Computed values

Q: What does r2SCAN meta-GGA give for an In atom (bonded to 5 O and 1 H; to 6 O without the defect; 1.98 Å from the defect) at an O vacancy holding one H (charge +1; as H on metal; the missing O was bonded to 3 In and 1 Ga; nearest metals In at 2.2 Å, Ga at 2.3 Å, In at 2.3 Å, In at 2.7 Å and Ga at 3.6 Å) in am-InGaZnO4 (remark: such values missed their lab check, which had only other elements; a learned potential made the glass)?
A: The ¹¹⁵In nuclear quadrupole coupling constant (C_Q) is 195 MHz and the quadrupolar asymmetry is 0.83.